{"compound": "BiGaS3", "space_group": "P21/m", "method": "PBEsol", "remark": "without LO-TO splitting", "top zone-centre optical mode [cm^-1]": 405}
{"compound": "rhombohedral ordered In0.6Ga0.4As0.4P0.6", "space_group": "R3m", "method": "r2SCAN", "remark": "without LO-TO splitting", "top zone-centre optical mode [cm^-1]": 361}
{"compound": "orthorhombic Ta2FeCoPd4", "space_group": "Cmmm", "method": "EAM (force field)", "remark": "doubtful: it relaxed to a cell whose proportions differ from the given one's by over 8%; without LO-TO splitting", "top zone-centre optical mode [cm^-1]": 240}
{"compound": "B2 PdCu", "space_group": "Pm-3m", "method": "PBEsol", "remark": "without LO-TO splitting", "top zone-centre optical mode [cm^-1]": 223}
{"compound": "SnSi2Ge3", "space_group": "P3m1", "method": "r2SCAN", "remark": "without LO-TO splitting", "top zone-centre optical mode [cm^-1]": 394}
{"compound": "HfTiCu", "space_group": "P4/nmm", "method": "PBEsol", "remark": "without LO-TO splitting", "top zone-centre optical mode [cm^-1]": 292}
{"compound": "monoclinic ordered AgGaS1.5Te0.5", "space_group": "C2", "method": "HSE06", "remark": "without LO-TO splitting", "top zone-centre optical mode [cm^-1]": 346}
{"compound": "rhombohedral GeSbTe3", "space_group": "R-3", "method": "PET-OMat-S+D3(BJ) (machine-learned potential)", "remark": "without LO-TO splitting", "top zone-centre optical mode [cm^-1]": 273}